3R-NbS2 [R3m] / DFT (LDA) / electronic DOS in a window of about ±0.2 eV centered on the Fermi energy 0.858 states/eV per atom / mean Fermi speed 2.552 10⁵ m/s
ordered AgCl0.8Br0.2 [C2/m, No. 12], -1.5% biaxial strain in the (001) plane / DFT (PBEsol) / average volume per atom 20.6 Å³ per atom